First-principles data

Within PET-MAD-S 1.6 (machine-learned potential), Ca2HgZnSe4 [R3m] is found to have a B0 of 40 GPa.
YLaO2 [R-3m, No. 166] was studied in SevenNet-0+D3(BJ) (machine-learned potential), where its B0 equals 106 GPa.
Within PET-MAD-S 1.6 (machine-learned potential), Ti5Au [Cmmm] is found to have a B0 of 112 GPa.
Al3Y2GaN6 [P-6m2] was studied in MACE-MPA-0 (machine-learned potential), where its B0 equals 125 GPa.
Zn2Hg2MgTe5 [I-4m2, No. 119] was studied in PBEsol, where its B0 equals 44 GPa.
Within PBEsol, Al2ZnMo [I-4m2, No. 119] is found to have a B0 of 150 GPa.
Hf3NbCN3 [P4/mmm] was studied in MACE-MPA-0 (machine-learned potential), where its B0 equals 290 GPa.
Within r2SCAN, AlCa3O [Pm-3m, No. 221] is found to have a B0 of 55 GPa.
CsRb3Au2HCl [Pm] was studied in PET-OMat-S (machine-learned potential), where its B0 equals 10 GPa.
Within HSE12s, GaZn2SrSi [I4mm, No. 107] is found to have a B0 of 61 GPa.
In2Mg6Ba [P4/mmm, No. 123] was studied in r2SCAN, where its B0 equals 38 GPa.
Rb2GeF4Br2 [I4/mmm] was studied in PBEsol, where its B0 equals 15 GPa.
Ga2Tl2S2TeSe [Pm, No. 6] was studied in PET-MAD-S 1.6 (machine-learned potential), where its B0 equals 21 GPa.
Within Stillinger-Weber (force field), Cd6STe5 [C222, No. 21] is found to have a B0 of 45 GPa.
Within PBEsol+D3(BJ), KGeO6I [P312] is found to have a B0 of 64 GPa.
RuCo3Sr8 [Pm-3m, No. 221] was studied in MACE-MPA-0 (machine-learned potential), where its B0 equals 17 GPa.
Pt2SnTiS7Te [Cm, No. 8] was studied in MACE-MPA-0+D3(BJ) (machine-learned potential), where its B0 equals 55 GPa.
Within PET-OMAD-S (machine-learned potential), AuMoV2 [P4/mmm, No. 123] is found to have a B0 of 201 GPa.
Al2Hf3B4 [R32, No. 155] was studied in PET-OMat-S (machine-learned potential), where its B0 equals 174 GPa.
WTa [Cmmm, No. 65] was studied in PET-OMAD-S (machine-learned potential), where its B0 equals 232 GPa.
Sn2PtPd [Pmn21, No. 31] was studied in HSE06, where its B0 equals 117 GPa.
Within PBEsol, LiCsSe [P-6m2, No. 187] is found to have a B0 of 22 GPa.
Within r2SCAN, AlIn2GaN4 [I-4, No. 82] is found to have a B0 of 170 GPa.
Mo2TeSe3 [C2/m, No. 12] was studied in rVV10, where its B0 equals 46 GPa.
Within EAM (force field), AlNi6Zr [P4/mmm, No. 123] is found to have a B0 of 125 GPa.
hexagonal diamond Si [P63/mmc] was studied in PBEsol, where its B0 equals 94 GPa. As measured, Si (Fd-3m) has a bulk modulus of 98.8 GPa (isothermal).
AlPdRhZr [F-43m, No. 216] was studied in PBEsol, where its B0 equals 180 GPa.
Within PET-OMat-S (machine-learned potential), NiCu2SiS3Te [Cm, No. 8] is found to have a B0 of 73 GPa.
Within PBEsol, CaTlN [P4/nmm] is found to have a B0 of 66 GPa.
BiLi2K [Pmmn, No. 59] was studied in PBEsol+SOC, where its B0 equals 15 GPa.
Hf3Cu [P4/mmm] was studied in PBEsol, where its B0 equals 124 GPa.
AlAsO4 [Cmmm, No. 65] was studied in PBEsol, where its B0 equals 221 GPa. In the lab, AlAsO4 (trigonal, P3121) shows a bulk modulus of 36 GPa.